Calculated properties

r²SCAN gives Ba₂LaIn₃ (Cmmm) a mean atoms-in-molecules (AIM) basin volume for Ba of 31.0 Å3, a mean atoms-in-molecules (AIM) basin volume for La of 27.5 Å3 and a mean atoms-in-molecules (AIM) basin volume for In of 42.2 Å3. r2SCAN+U shifted to the HSE06 gap predicts that Ca₂InMoO₆ (P2₁/c) has a refractive index n at 55° from [100] (λ = 589 nm) of 2.23, a n (E ∥ b, λ = 589 nm) of 2.35 and a n at 589 nm along the indicatrix axis 21° from the crystallographic c axis of 2.39. r2SCAN+U predicts that MnF3 (Pbam) has an E_VBM − E_VBM(opposite spin) of 2.34 eV and an energy separation between the spin-up and spin-down conduction band minima of 3.17 eV. r2SCAN+rVV10 predicts that IO₂F (P2₁2₁2₁) has an effective hole mass parallel to b of 1.6 m0, a hole effective mass along [001] of 2.7 m0 and an a-axis hole mass m_h,a of 3.3 m0. r2SCAN+rVV10 gives elpasolite Cs₂NaYBr₆ (Fm3̄m) an electron DOS mass m_de of 4.2 m0, an effective conduction band density of states (300 K) of 2.2e+20 cm⁻³, a CB1–CB2 separation of 0.00 eV, an effective mass of a hole (m*_h) of 1.8 m0, a density of states effective mass of holes of 6.9 m0 and an effective valence band density of states (300 K) of 4.6e+20 cm⁻³. r2SCAN+rVV10 predicts that Ba₆Au₃IBr₂ (C2/m) has a V/N of 39 A^3/atom. r2SCAN+rVV10 gives Cs₂Li₂NpS₄ (C2/m) a formation energy relative to the convex hull of 0.0 meV per atom, a cohesive energy per atom of 4.15 eV/atom, a theoretical density of 4.62 g/cm³ and a formation energy with SOC of -1.700 eV/atom. r2SCAN+rVV10 predicts that CoTiTe2 (Cmce) has a number of 5p electrons per tellurium atom in filled states of 4.3 and an occupied Te 5p band center relative to the Fermi level of -3.52 eV. HSE06 predicts that FrRb₂H₃ (P3̄m1) has a computed energy gap of 3.2 eV. r2SCAN+U shifted to the HSE06 gap gives Sr₂CoGaO₅ (Cmc2₁) an index of refraction for a-polarized light (589 nm) of 2.06, a n (E ∥ b, λ = 589 nm) of 2.07 and a refractive index n_c at 589 nm of 1.96. r²SCAN predicts that Pd5SbP (P4/mmm) has an ε_2 at 0.5 eV excluding the intraband (Drude) term of 53, an ε_2 at 0.75 eV excluding the intraband (Drude) term of 28, an ε_2 at 1 eV excluding the intraband (Drude) term of 23, an ε_2 at 1.25 eV excluding the intraband (Drude) term of 19, an ε_2 at 1.5 eV excluding the intraband (Drude) term of 19 and an ε_2 at 2 eV excluding the intraband (Drude) term of 19. r2SCAN+SOC gives Al₆Ge₅ (R3̄c) a SO split-off energy of 0.14 eV, an energy separation of the spin-split valence bands of 0.00 meV, a valence-band linear Rashba/Dresselhaus spin-splitting coefficient of 0.00 eV Å, a conduction-electron spin splitting of 0.00 meV and a conduction-band spin-splitting coefficient α of 0.00 eV Å. r2SCAN+rVV10 predicts that Ag₃SbTe₄ (Pmn2₁) has a V/N of 32 A^3/atom. r²SCAN predicts that ZrTiCu₂ (Fm3̄m) has a small-sphere absorption in water over the 400–700 nm range of 20 μm²/μm³ and a small-sphere absorption in water over the 700–1350 nm range of 7.2 μm²/μm³. r²SCAN gives Ag₃F₄ (P6₃/m) an avg. Bader charge (Ag) of 0.94 e and an avg. Bader charge (F) of -0.70 e. r²SCAN gives Sr₃Ir₇Ga₂ (R3̄m) (remark: metallic, and in good metals electrons carry most of the heat) a bulk-to-shear modulus ratio of 2.41, a speed of sound (longitudinal) of 4.40 km/s, a S-wave velocity V_S of 2.28 km/s, a mean sound velocity v_m of 2.55 km/s, a θ_D of 288 K and a lower limit of lattice thermal conductivity of 0.72 W m-1 K-1. r²SCAN predicts that olivine-type Mg₂SnS₄ has a bulk-to-shear modulus ratio of 1.93, a speed of sound (longitudinal) of 5.40 km/s, a S-wave velocity V_S of 2.99 km/s, a mean sound velocity v_m of 3.33 km/s, a θ_D of 354 K and a lower limit of lattice thermal conductivity of 0.81 W m-1 K-1. r²SCAN predicts that Mg₁₁Au₄In₉ (Cmmm) has a number of 5d electrons per gold atom in filled states of 9.7, an occupied Au 5d band center relative to the Fermi level of -5.34 eV, a number of 5s electrons per indium atom in filled states of 1.5, an occupied In 5s band center relative to the Fermi level of -5.54 eV, a number of 5p electrons per indium atom in filled states of 2.8 and an occupied In 5p band center relative to the Fermi level of -3.07 eV. r²SCAN predicts that BaPd2As2 (P21/m) has a V/N of 21 A^3/atom. r2SCAN+rVV10 predicts that AuPS₂ (Pm) has a bulk-to-shear modulus ratio of 1.83, a speed of sound (longitudinal) of 3.15 km/s, a S-wave velocity V_S of 1.77 km/s, a mean sound velocity v_m of 1.97 km/s, a θ_D of 209 K and a lower limit of lattice thermal conductivity of 0.47 W m-1 K-1. r²SCAN gives LaPt₄Zn (F4̄3m) a plasma frequency of 4.00 eV, a Fermi velocity v_F (rms) of 5.65 ×10⁵ m/s and a ρλ of 18.5 ×10⁻¹⁶ Ω m². r2SCAN+rVV10 predicts that Cs2Cu2GeBr6 (C2/m) has a m_e* of 0.24 m0. r²SCAN gives Sc₅Zr₄N₁₀ (C2/m) a density of states at the Fermi level of 0.12 per eV per atom. r2SCAN+U predicts that Sr2CoPoO6 (P21/c) has a m_e* of 0.63 m0.